First-principles data

interstitial F segregated to the B20 CoSi(001)/TiN(111) interface with N termination of the TiN (1 solute per 1.15 nm², 6:15 surface unit cell match, twist angle 0°, TiN strain 1.5% and -2.4%) was studied in r2SCAN (remark: not checked against measurements; an idealized interface, with no sites tried inside the TiN; may not be fully relaxed; the host has moments that may be an artifact; the interface was relaxed in a higher electronic state), where its segregation energy from an interstitial site in bulk CoSi (negative if bound) (most stable site) equals -4.25 eV.